Calculated properties

rock-salt TaC in Fm-3m, +1.5% uniaxial strain along [110] by PBEsol → bulk resistivity at room temperature 16 μΩ cm [experiment: unstrained TaC (fcc, Fm-3m): resistivity = 30 μΩ cm (pyrolytic deposit)]